First-principles data

AgO (space group P42/mmc) / r2SCAN / square root of the Fermi-surface average of v_F²: 3.79 10⁵ m/s
Li7Pb2 (space group P-3m1) / r2SCAN / square root of the Fermi-surface average of v_F²: 6.62 10⁵ m/s / intermediate-to-minimum plasma frequency ratio: 1.6
Zr3Cd (space group Pm-3m) / r2SCAN / square root of the Fermi-surface average of v_F²: 3.57 10⁵ m/s
HfBe12 (space group I4/mmm) / r2SCAN / square root of the Fermi-surface average of v_F²: 7.37 10⁵ m/s / ωp,max/ωp,min: 1.46
CsTi₄Cu₂Bi₂ (space group P4/mmm, tetragonal) / r2SCAN / square root of the Fermi-surface average of v_F²: 3.05 10⁵ m/s / intermediate-to-minimum plasma frequency ratio: 9.7
CsPd₃PbSe₂ (space group R-3m, rhombohedral) / r2SCAN / square root of the Fermi-surface average of v_F²: 3.17 10⁵ m/s / intermediate-to-minimum plasma frequency ratio: 5.0
RuGa2Sn (space group P42/mnm) / r2SCAN / square root of the Fermi-surface average of v_F²: 1.85 10⁵ m/s
NiCuBe₂ (space group Fm-3m, cubic) / r2SCAN / square root of the Fermi-surface average of v_F²: 8.44 10⁵ m/s
NbRh₂B₂ (space group P4/mbm, tetragonal) / r2SCAN / square root of the Fermi-surface average of v_F²: 3.71 10⁵ m/s
Y₂CoRhB₄ (space group Pmn2₁, orthorhombic) / r2SCAN / square root of the Fermi-surface average of v_F²: 1.77 10⁵ m/s
Sc₅Sn₃ (space group P6₃/mcm, hexagonal) / r2SCAN / square root of the Fermi-surface average of v_F²: 1.94 10⁵ m/s
PdCuAl₂ (space group Fm-3m, cubic) / r2SCAN / square root of the Fermi-surface average of v_F²: 12.33 10⁵ m/s
ThCo3Ni2 (space group P6/mmm) / r2SCAN / square root of the Fermi-surface average of v_F²: 2.61 10⁵ m/s / majority-minus-minority spin difference in the squared Drude plasma frequency Δ(ω_p²): 0.0 eV²
Ta₂B₃Se (space group P-3m1, trigonal) / r2SCAN / square root of the Fermi-surface average of v_F²: 4.81 10⁵ m/s / average plasma frequency parallel to the layers calculated with r2SCAN: 4.68 eV
Mn₃Pt (space group P-4m2, tetragonal) / r2SCAN / square root of the Fermi-surface average of v_F²: 3.69 10⁵ m/s / majority-minus-minority spin difference in the squared Drude plasma frequency Δ(ω_p²): 0.0 eV²
Ni₃Pb₂S₂ (space group R-3m, rhombohedral) / r2SCAN / square root of the Fermi-surface average of v_F²: 2.35 10⁵ m/s / intermediate-to-minimum plasma frequency ratio: 1.1